Calculated properties

trigonal SnSeTe(11-20) surface in P3m1, slab thickness = 4.1 Å by DFT (r2SCAN) -> density of states within about 0.2 eV of the Fermi level 0.625 states/eV per atom
CdAg, (11-20)-cut slab, film thickness ~8 Å by DFT-PBEsol (remark: doubtful) -> density of states within about 0.2 eV of the Fermi level 0.432 states/eV per atom
trigonal Al3Cu(10-10) surface in P-3m1, slab thickness = 4.8 Å by DFT-PBEsol (remark: doubtful) -> density of states within about 0.2 eV of the Fermi level 0.212 states/eV per atom
3R-tantalum(IV) sulfide, ultrathin sheet, thickness 1 layer by DFT (LDA) -> density of states within about 0.2 eV of the Fermi level 0.756 states/eV per atom
hexagonal NbSSe in P6_3mc by DFT-PBE -> density of states within about 0.2 eV of the Fermi level 0.866 states/eV per atom
orthorhombic NiCoFe2(1 1 0) surface in Pmmm, slab thickness = 4.0 Å by DFT-PBEsol -> density of states within about 0.2 eV of the Fermi level 1.021 states/eV per atom, spin polarisation near the Fermi level -60.53 %, largest spin moment on one atom 2.765 μB
orthorhombic ZnPd2(0 1 0) surface in Pnma, slab thickness = 4.2 Å by DFT-PBE -> density of states within about 0.2 eV of the Fermi level 0.486 states/eV per atom
monoclinic Al5Ag(1 0 0) surface in C2/m, slab thickness = 21.0 Å by r2SCAN+rVV10 (remark: doubtful) -> density of states within about 0.2 eV of the Fermi level 0.361 states/eV per atom
bcc molybdenum(1 1 1) surface, slab thickness = 7.3 Å by DFT-PBE -> density of states within about 0.2 eV of the Fermi level 0.963 states/eV per atom
orthorhombic PtRu2(0 0 1) surface in Immm, slab thickness = 16.5 Å by DFT-PBE -> density of states within about 0.2 eV of the Fermi level 1.345 states/eV per atom
hexagonal NbTaP2 in P-6m2 by DFT-PBEsol -> density of states within about 0.2 eV of the Fermi level 0.170 states/eV per atom, mean Fermi velocity 3.719 10⁵ m/s
tetragonal AuAg(1 0 1) surface in P4/mmm, slab thickness = 7.0 Å by DFT-PBE -> density of states within about 0.2 eV of the Fermi level 0.268 states/eV per atom
In (indium), (001)-cut slab, roughly 11 Å in thickness, outermost In sites occupied by Ag by DFT-PBEsol -> density of states within about 0.2 eV of the Fermi level 0.467 states/eV per atom
face-centered cubic gold(1 1 1) surface, slab thickness = 7.1 Å by DFT-PBE -> density of states within about 0.2 eV of the Fermi level 0.311 states/eV per atom
Cd3Sc, (0001)-cut slab, film thickness ~7 Å by DFT-PBE (remark: doubtful) -> density of states within about 0.2 eV of the Fermi level 0.572 states/eV per atom
AuPd, (110)-cut slab, roughly 10 Å in thickness, corresponding to a {100} face of the cubic parent by DFT-PBE (remark: doubtful) -> density of states within about 0.2 eV of the Fermi level 0.839 states/eV per atom
MnP-type tungsten phosphide by DFT-PBEsol -> density of states within about 0.2 eV of the Fermi level 0.402 states/eV per atom
monoclinic SbGaSe2Te in Cm, ultrathin sheet, 2-layer stack by rev-vdW-DF2 -> density of states within about 0.2 eV of the Fermi level 0.165 states/eV per atom
tetragonal RuWTa2(1 1 0) surface in P4/mmm, slab thickness = 6.7 Å by DFT-PBEsol (remark: doubtful) -> density of states within about 0.2 eV of the Fermi level 0.895 states/eV per atom
trigonal Al2InSrSb(11-20) surface in P3m1, slab thickness = 9.0 Å by DFT (LDA) (remark: doubtful) -> density of states within about 0.2 eV of the Fermi level 0.320 states/eV per atom
tetragonal Pd2SrGe2(1 0 0) surface in I4/mmm, slab thickness = 6.5 Å by DFT-PBEsol -> density of states within about 0.2 eV of the Fermi level 0.538 states/eV per atom
MnCoPdNi in Pmm2, (110) surface, 6.5 Å film by AM05 -> density of states within about 0.2 eV of the Fermi level 0.968 states/eV per atom, spin polarisation near the Fermi level -59.08 %, largest spin moment on one atom 3.764 μB
monoclinic In4Au in C2/m by DFT-PBEsol -> density of states within about 0.2 eV of the Fermi level 0.399 states/eV per atom
rhombohedral Bi2SnMg(11-20) surface in R3m, slab thickness = 7.3 Å by revPBE -> density of states within about 0.2 eV of the Fermi level 0.664 states/eV per atom